DFT results

Formula & Space group & Case & Method & Remark & 3D migration energy barrier Em [eV] \\
\hline
tetragonal strontium titanium trioxide & I4/mcm & migration of the tungsten interstitial, charge state +6 & r²SCAN & In r2SCAN a form with the displaced host atom further from the guest, or the host further rearranged, lies up to 0.1 eV below the lowest compact form & 3.79 \\